First-principles data

surface reaction Al(N(CH₃)₂)3(ads) → Al(N(CH₃)₂)2(ads) + N(CH₃)₂(ads) on CoAl(110) with mixed Al/Co termination by harmonic transition-state theory on r²SCAN+rVV10//rev-vdW-DF2 (remark: the same calculation in rev-vdW-DF2 missed its lab check on barriers; the program warned about an electronic state; the barrier may be far too high, as the path may not begin at the reactant's lowest pose; the slab's lower magnetic state isn't used) → log10 of the rate constant of the forward reaction in s⁻¹ at 200 °C 9.7, log10 of the rate constant of the forward reaction in s⁻¹ at 300 °C 10.1, log10 of the rate constant of the forward reaction in s⁻¹ at 400 °C 10.4, log10 of the reverse reaction rate per site in s⁻¹ at unit coverages and 300 °C 8.5, reactive sticking coefficient at 300 °C (log10) 0.0
low quartz (SiO₂), K interstitial defect (Kᵢ), N↑ − N↓ equivalent to 1 μB at q = 0 and 0 μB at q = -1, higher-lying local minimum at q = -1 by DD-r²SCAN + one-dimensional multiphonon theory with HSE06 coupling (remark: one charge is never the lowest (negative U); near or past the s-wave limit, so it only shows fast capture; such values missed their lab check badly, and real capture can be far faster) → σn (direct multiphonon, 300 K, q = 0) 3.2e-13 cm²
CH₃C(CH)NC(CH₃)N(ads) → CH₃C(CH)N(ads) + CH₃CN(ads) on mixed-terminated (Al/Ni) NiAl(110) by optB88-vdW//rev-vdW-DF2 (remark: the same calculation in rev-vdW-DF2 missed its lab check) → ETS − EIS, with the adsorbed reactant as initial state 1.34 eV
RuCp2 adsorbed on Ru(0001), with a full layer of H in fcc hollows, coverage 0.99 per nm², intact by r²SCAN+rVV10 (remark: not checked against measurements) → adsorption energy E_ads (negative = exothermic) -0.61 eV
Ta in place of one Mo atom in the top plane of the Mo(110) surface by rev-vdW-DF2 (remark: this method missed its lab check on pure metals; run without spin, though it may be magnetic) → E_f(Ta_Mo) with respect to solid Ta and Mo -0.53 eV, energy change on moving the impurity to this site from an equivalent site 4.4 Å below the surface 0.00 eV
gas-phase dissociation ZnH(OtBu)⁺ → Zn(OtBu) + H⁺ by ωB97M-V//ωB97X-D3(BJ) (remark: not checked against measurements) → ΔE_diss(0 K) 8.05 eV
cleavage of the Si–Ge bond by aqueous HF₂⁻ in the SiH(OH)₂-GeH₃ cluster model of SiGe, 3 added explicit waters, c(etchant) = 1 mol/L, along the associative path by r²SCAN-D4/SMD//B3LYP-D4 (remark: this method missed its lab check; ωB97M-V's barriers for Ge and SiGe are far above those from measured etch rates) → overall free-energy barrier ΔG‡ (25 °C, largest climb from the reactants or any earlier minimum) 41.3 kJ mol⁻¹, log10 k (Eyring, per bond, k in s⁻¹, 25 °C, 1 M etchant) 5.6
amorphous In-Ga-Zn oxide (In:Ga:Zn = 5:1:6), H atom (neighbours In at 1.86 Å (which has 5 O), Zn at 1.87 Å (4 O); nearest O at 2.33 and 2.53 Å) at interstitial H (charge -1; as H on metal; nearest metals In at 1.9 Å, Zn at 1.9 Å, Zn at 2.4 Å, In at 2.5 Å and Ga at 3.2 Å) by HSE06 on r²SCAN geometries (remark: such values missed their lab check, which had only other elements; a learned potential made the glass; usually not the lowest form at this charge) → C_Q(²H) 0.053 MHz, electric field gradient asymmetry parameter 0.18
the reaction Ti(CH3CH(CH3)O)3(NH2)* + H* → Ti(CH3CH(CH3)O)2(NH2)* + CH3CH(CH3)OH* on N/Ti-terminated TiN(100) by harmonic transition-state theory on optB88-vdW//rev-vdW-DF2 (remark: the same calculation in rev-vdW-DF2 missed its lab check on barriers; the saddle is only one stage's, and another may be higher; DFT didn't follow the whole path) → log10(kf/s⁻¹) at 200 °C, per site at unit coverages -8.3, log10(kf/s⁻¹) at 300 °C, per site at unit coverages -4.4, log10(kf/s⁻¹) at 400 °C, per site at unit coverages -1.6, log10 of the reverse reaction rate per site in s⁻¹ at unit coverages and 300 °C 10.7
non-crystalline In–Ga–Zn oxide with [In]:[Ga]:[Zn] = 4:2:3, O atom (bonded to 2 In and 1 Ga; 4.00 Å from the defect) at an O vacancy (charge +2; the missing O was bonded to 2 In, 1 Ga and 1 Zn; nearest metals Zn at 2.0 Å, In at 2.3 Å, In at 2.4 Å, Ga at 2.5 Å and Ga at 2.7 Å) by HSE06 on r²SCAN geometries (remark: such values missed their lab check; a learned potential made the glass) → ¹⁷O quadrupole coupling constant (C_Q) 6.71 MHz
amorphous HfO2 with 6.7 OH per nm², reaction C3H9Si* + H2O → C3H10OSi + H* at a full inhibitor layer of (dimethylamino)trimethylsilane (bound by SiMe3(NMe2) + H* → SiC3H9* + C2H7N; 2.5 per nm²), 1.19 nm² cell by HSE06-D3(BJ)//r²SCAN+rVV10 (remark: r2SCAN+rVV10 missed its lab check on layers' densities and losses; one patch of a glass that a learned potential made) → reaction energy before product desorption, relative to the separated reactants -0.24 eV, overall reaction energy, separated reactants to separated products 0.59 eV, product desorption energy 0.83 eV
Y-doped wurtzite AlN with Y on 33.3% of cation sites, film orientation (0001), -2% biaxial strain, Al₃₂Y₁₆N₄₈ simulation cell, one quasi-random structure by r²SCAN+rVV10 (remark: this method missed its lab check) → square of the thickness-mode electromechanical coupling factor kt 8.6 %
clean monoclinic ZrO₂(001) substrate after TiCl₄ adsorption, coverage 0.93 per nm², reacted: split into TiCl3 (on O and Zr) and Cl (on Zr), 1 Ti-Cl bond opened by HSE06-D3//r²SCAN+rVV10 (remark: not checked against measurements; the surface is metastable, as it has a lower form; other products may be lower) → energy change on reactive adsorption of the gas-phase molecule (negative if exothermic) -4.54 eV
wurtzite AlN with Zn on 8.33% of the cation sites and Ti on 8.33% of the cation sites, (0001) film at +2% biaxial strain, one quasi-random Al40Zn4Ti4N48 cell by DFT-PBEsol (remark: not checked against measurements) → static dielectric constant in the c-plane, strain-clamped 9.74, static dielectric constant parallel to c at constant strain, ε∥^S 13.39
the reaction SiCl4* → SiCl3* + Cl* on Rh(111) by RPBE//rev-vdW-DF2 (remark: the saddle is mainly another motion than the bond's breaking; the reactant is unbound in this method, so this means little) → ETS − EIS, with the adsorbed reactant as initial state 0.66 eV
the reactant complex of the gas-phase oxidative addition Rh(Me-amd)(CO) + H2O → RhH(Me-amd)(OH)(CO), singlet; Me-amd: N,N'-dimethylacetamidinate by PBE0-D3(BJ)//ωB97X-D3(BJ) (remark: not checked against measurements) → enthalpy relative to the separated reactants at 298 K -79.8 kJ mol⁻¹